Compound, System, Theory, Remark, Vertical distance between the outermost film cations and the electrode's surface plane [Å], Vertical buckling in the electrode's terminating layer at the interface [Å], QTAIM charge per unit area on the closer half of the electrode [e/nm²], "avg. Bader charge, outermost film O [e]", Δz_max of the film's O beyond its outermost cations [Å]
FE Hf0.5Zr0.5O2(111) (Pca2_1) between (111)-oriented platinum plates with no voltage across them, "10 cation planes thick, ordered alloy, fcc Pt strained to fit the film, abrupt single-domain model, polarization counted from cubic fluorite, at the interface that the polarization points away from", r2SCAN+rVV10, not checked against measurements; an electrode reconstructed, 3.01, 0.18, 0.43, -1.21, 1.09